Simulation summary

Task: estimate the WC result for a freestanding sheet of Mo$_{2}$NbSe$_{4}$Te$_{2}$.
Answer: electron work function 5.16 eV

Task: estimate the GFN1-xTB (tight binding) result for GaAl$_{3}$InBP$_{6}$ [Cm, #8].
Answer: volume 20.7 Å^3/atom

Task: estimate the DFT (PBEsol) result for Cu$_{5}$Au$_{2}$Pd$_{4}$ [C2/m, #12].
Answer: volume 13.6 Å^3/atom

Q: What does TPSS give for selenium incorporated on the niobium sublattice in fergusonite yttrium niobate (site fraction 1/4) (remark: doubtful: it includes the strain energy of another functional's geometry)?
A: The energy of substitution is 7.70 eV.

Task: estimate the DFT (LDA) result for cobalt incorporated on the nickel sublattice (14-fold site) in Ni$_{3}$B (trinickel boride) [Cmcm, #63] (site fraction 1/18).
Answer: mean density of states in a window of roughly ±0.4 eV centred on E$_{F}$ 0.939 states/eV per atom, net μ$_{spin}$ per cell 0.000 μ_B and largest atomic spin magnetic moment 0.000 μ_B

Task: estimate the DFT (r2SCAN) result for neutral nitrogen at an interstitial site in In$_{3}$AgAuPdY$_{3}$ [P3, #143] (27-site supercell).
Answer: mean density of states in a window of roughly ±0.4 eV centred on E$_{F}$ 0.398 states/eV per atom

Task: estimate the HSEsol result for PbSe2 [I4/mcm].
Answer: theoretical E$_{gap}$ (HOMO-LUMO) 0.049 eV

Task: estimate the rMS-RPBEl result for germanium incorporated on the selenium sublattice (6-fold site) in Sb$_{2}$Se$_{2}$Te [R3m, #160] (site fraction 1/14) (remark: doubtful: it includes the strain energy of another functional's geometry).
Answer: energy of substitution 1.64 eV

Task: estimate the hybrid DFT (HSE06) result for GeSi$_{3}$ (100) [P-4m2, #115] (slab thickness 13.6 Å, H-passivated).
Answer: nucleus-to-nucleus film thickness excluding hydrogen atoms 11.66 angstrom and d$_{min}$ (non-H atoms only) 2.349 angstrom

Task: estimate the DFT (r2SCAN) result for Ag$_{6}$Ba$_{2}$As$_{5}$ [I4/mmm, #139].
Answer: mean density of states in a window of roughly ±0.4 eV centred on E$_{F}$ 0.212 states/eV per atom

Task: estimate the HSE06+D3(BJ) result for AgSb$_{2}$F$_{12}$ (silver(II) hexafluoroantimonate) [P-1, #2].
Answer: theoretical band gap 0.00 eV

Task: estimate the hybrid DFT (HSE06) result for arsenic incorporated on the tellurium sublattice in HgRbCsTe [F-43m, #216] (site fraction 1/8).
Answer: net μ$_{spin}$ per cell 1 μ_B

Task: estimate the HSE12s result for Sn$_{3}$NiPd$_{2}$La$_{3}$ (10-10) [P-62m, #189] (19.7-Å-thick slab).
Answer: electron work function 2.70 eV

Q: What does DFT (r2SCAN) give for the (110) surface of Cu8Ge [I4/mmm] (10.7 Å film)?
A: The theoretical band gap is 0.00 eV.

Task: estimate the WC result for lead incorporated on the magnesium sublattice in SnTi$_{2}$Mg [P4/mmm, #123] (site fraction 1/8).
Answer: mean density of states in a window of roughly ±0.4 eV centred on E$_{F}$ 1.000 states/eV per atom

Task: estimate the DFT (r2SCAN) result for Cr$_{4}$Mo$_{3}$V$_{2}$ [P-3m1, #164].
Answer: mean density of states in a window of roughly ±0.2 eV centred on E$_{F}$ 0.508 states/eV per atom

Task: estimate the mBEEF result for Al substituting for Si in TiPdSi [Pnma] (1 in 8) (remark: doubtful: it includes the strain energy of another functional's geometry).
Answer: energy of substitution 0.71 eV

Task: estimate the DFT (r2SCAN) result for TaPd2Zn [P4/mmm].
Answer: mean density of states in a window of roughly ±0.2 eV centred on E$_{F}$ 0.459 states/eV per atom and ⟨v$_{F}$⟩ 5.498 10⁵ m/s

Q: What does rVV10 give for aluminum incorporated on the platinum sublattice in PtS$_{2}$O$_{8}$ [C2/m, #12] (site fraction 1/4)?
A: The net μ$_{spin}$ per cell is 0.996 μ_B and the largest atomic spin magnetic moment is 0.197 μ_B.

Q: What does AM05 give for VSiGe [P3$_{2}$12, #153]?
A: The mean density of states in a window of roughly ±0.4 eV centred on E$_{F}$ is 0.492 states/eV per atom.

Q: What does HSEsol give for molybdenum incorporated on the tantalum sublattice (site 3 of 3) in TiTa$_{6}$C$_{7}$ [R-3m, #166] (16.7% Mo substitution)?
A: The mean density of states in a window of roughly ±0.4 eV centred on E$_{F}$ is 0.273 states/eV per atom.

Task: estimate the hybrid DFT (HSE06) result for hafnium incorporated on the tantalum sublattice in IrTa$_{3}$ [Pm-3n, #223] (site fraction 1/24).
Answer: mean density of states in a window of roughly ±0.4 eV centred on E$_{F}$ 0.315 states/eV per atom

Q: What does HISS give for scandium incorporated on the aluminum sublattice (6-fold site) in delta-Ni$_{2}$Al$_{3}$ (site fraction 1/18)?
A: The mean density of states in a window of roughly ±0.4 eV centred on E$_{F}$ is 0.221 states/eV per atom.

Q: What does MS1 give for Mo$_{2}$W$_{3}$Ta$_{2}$ (10-11) [R-3m, #166] (11.4-Å-thick slab) (remark: doubtful: it includes the strain energy of another functional's geometry)?
A: The γ$_{surf}$ is 3.52 J/m².